{"formula": "Si(100)-(2×1), with one H on each dimer atom", "case": "ordered monolayer of the alkyne C20H38 (Si-H* + R-C≡CH → Si-CH=CHR*, R = octadecyl), 3.38 molecules per nm², 2 per cell", "xc": "rev-vdW-DF2", "remark": "not checked against measurements", "monolayer formation energy per molecule from the uncoated substrate and the vapor (negative values favorable) [eV]": -3.48, "areal reaction energy ΔE/A (uncoated surface and gas as reference, ΔE < 0 favorable) [eV/nm²]": -11.8}
{"formula": "bare Cu2O(111)", "case": "ordered monolayer of the amine C10H6F17N (R-NH2 → RNH2*, R = 1H,1H,2H,2H-perfluorodecyl), 2.15 molecules per nm², 2 per cell", "xc": "BEEF-vdW on rev-vdW-DF2 geometries", "remark": "not checked against measurements; a non-stoichiometric surface may be more stable; includes a rearrangement of the surface", "monolayer formation energy per molecule from the uncoated substrate and the vapor (negative values favorable) [eV]": -2.13}
{"formula": "bare monoclinic ZrO2(-111)", "case": "ordered monolayer of the phosphonic acid C4H11O3P (R-PO(OH)2 → RPO3H* + H*, R = butyl, H* on a surface anion), 4.51 molecules per nm², 2 per cell", "xc": "rev-vdW-DF2", "remark": "not checked against measurements; a proton has passed between the heads, so the equation gives their average form", "monolayer formation energy per molecule from the uncoated substrate and the vapor (negative values favorable) [eV]": -2.85, "areal reaction energy ΔE/A (uncoated surface and gas as reference, ΔE < 0 favorable) [eV/nm²]": -12.8}
{"formula": "bare α-Al2O3(0001)", "case": "ordered monolayer of the phosphonic acid C11H23O3P (R-PO(OH)2 → RPO3H* + H*, R = undec-10-enyl, H* on a surface anion), 5.11 molecules per nm², 1 per cell", "xc": "rev-vdW-DF2", "remark": "not checked against measurements; protons moved, so the layer isn't quite the equation's product; includes a rearrangement of the surface", "monolayer formation energy per molecule from the uncoated substrate and the vapor (negative values favorable) [eV]": -4.18, "areal reaction energy ΔE/A (uncoated surface and gas as reference, ΔE < 0 favorable) [eV/nm²]": -21.4}
{"formula": "bare (101̄0) surface of AlN", "case": "ordered monolayer of the thiol C8H18S (R-SH → RS* + H*, R = octyl, H* on a surface anion), 2.59 molecules per nm², 2 per cell", "xc": "BEEF-vdW on rev-vdW-DF2 geometries", "remark": "not checked against measurements", "monolayer formation energy per molecule from the uncoated substrate and the vapor (negative values favorable) [eV]": -3.27}
{"formula": "Mo(110) (clean surface)", "case": "ordered monolayer of the carboxylic acid C5H10O2 (R-COOH → RCOO* + ½ H2, R = butyl), 3.58 molecules per nm², 1 per cell", "xc": "r2SCAN+rVV10 on rev-vdW-DF2 geometries", "remark": "not checked against measurements; a carboxylate has bent over, and binds through its carbon too", "monolayer formation energy per molecule from the uncoated substrate and the vapor (negative values favorable) [eV]": -2.78}
{"formula": "bare (100) surface of TiN", "case": "ordered monolayer of the phosphonic acid C6H7O3P (R-PO(OH)2 → RPO3H* + ½ H2, R = phenyl), 4.48 molecules per nm², 2 per cell", "xc": "r2SCAN+rVV10 on rev-vdW-DF2 geometries", "remark": "not checked against measurements", "monolayer formation energy per molecule from the uncoated substrate and the vapor (negative values favorable) [eV]": -3.63, "Φ_bare [eV]": 2.79}
{"formula": "4H-SiC(0001), with one OH on each top Si atom", "case": "ordered monolayer of the silanetriol C12H28O3Si (O-H* + R-Si(OH)3 → O-Si(OH)2R* + H2O, R = dodecyl), 3.49 molecules per nm², 2 per cell", "xc": "optB88-vdW on rev-vdW-DF2 geometries", "remark": "not checked against measurements; on the hexagonally stacked one of this polytype's two terraces; the silanes aren't cross-linked", "monolayer formation energy per molecule from the uncoated substrate and the vapor (negative values favorable) [eV]": -1.80}
{"formula": "Co(0001) (clean surface)", "case": "ordered monolayer of the carboxylic acid C5H10O2 (R-COOH → RCOO* + ½ H2, R = butyl), 3.81 molecules per nm², 1 per cell", "xc": "optB88-vdW on rev-vdW-DF2 geometries", "remark": "not checked against measurements", "monolayer formation energy per molecule from the uncoated substrate and the vapor (negative values favorable) [eV]": -1.52}
{"formula": "bare Cu(111)", "case": "ordered monolayer of C6H6O (R-OH → RO* + ½ H2, R = phenyl), 5.21 molecules per nm², 2 per cell", "xc": "r2SCAN+rVV10 on rev-vdW-DF2 geometries", "remark": "not checked against measurements", "monolayer formation energy per molecule from the uncoated substrate and the vapor (negative values favorable) [eV]": -0.60, "Φ_bare [eV]": 4.97}
{"formula": "silanol-terminated alpha-quartz SiO₂(0001) (9.7 OH nm⁻², all geminal)", "case": "ordered monolayer of the aminosilane C10H17NSi (O-H* + R-SiMe2(NMe2) → O-SiMe2R* + HNMe2, R = phenyl), 1.95 molecules per nm², 2 per cell", "xc": "BEEF-vdW on rev-vdW-DF2 geometries", "remark": "not checked against measurements", "monolayer formation energy per molecule from the uncoated substrate and the vapor (negative values favorable) [eV]": -0.81}
{"formula": "bare W(110)", "case": "ordered monolayer of the carboxylic acid C3H6O2 (R-COOH → RCOO* + ½ H2, R = ethyl), 4.72 molecules per nm², 1 per cell", "xc": "BEEF-vdW on rev-vdW-DF2 geometries", "remark": "not checked against measurements", "monolayer formation energy per molecule from the uncoated substrate and the vapor (negative values favorable) [eV]": -1.99, "Φ_bare [eV]": 5.07}